DFT results

DFT-PBEsol predicts that CaRuO4 (I41/a) (remark: not the ground state) has a volume of 12.7 Å³/atom.